Calculated properties

Ta(HBr)NBr adsorbed on N-terminated ε-TaN(10-11)
functional: rev-vdW-DF2
remark: some starts fell apart, so it may be short-lived
Ta–N bond distance in the adsorbate: 1.89 Å